Calculated properties

Calculations on trigonal GaInAsSb(11-20) (P3m1) (6.5 Å thick film) with PBE yield an ionization potential (IP) of 4.90 eV. With AM05, we obtain for a free-standing 2D crystal of In<sub>10</sub>AlGaTe<sub>12</sub> (remark: doubtful) an ionization potential (IP) of 5.22 eV.